First-principles data

Formula  Case  Functional  Remark  Result
a free-standing (011) film of 8 cation layers cut from polar orthorhombic (Pca21) HfO2  polar axis c, with 1 × (Cl⁻ added on the positive face and H⁺ added on the negative face) per 37 Å² cell  r2SCAN+rVV10  not checked against measurements; sensitive to the arrangement of H; the k-mesh can miss a band edge  χ (bulk CBM, P⁺ surface) 3.89 eV; bulk-referenced electron affinity (negative polarization face) 1.17 eV
slab model of the orthorhombic Pca21 ZrO2 (110) surface (free-standing, 8 cation layers)  polar axis [001], H2O-covered surfaces (3 H2O/37 Å² each)  r2SCAN+rVV10  not checked against measurements; sensitive to the arrangement of H; the k-mesh can miss a band edge  depth of the bulk conduction band minimum below the mean vacuum level of the two faces 1.49 eV
a free-standing (100) film of 6 cation layers cut from non-polar orthorhombic (Pbcn) Hf0.5Zr0.5O2  indexed on a 4.9 × 5.7 × 5.2 Å cell, Hf and Zr in alternate planes, at +1.5% biaxial strain, bare  one-shot HSE06 on r2SCAN+rVV10 orbitals and geometries  not checked against measurements; the k-mesh can miss a band edge  depth of the bulk conduction band minimum below the mean vacuum level of the two faces 2.57 eV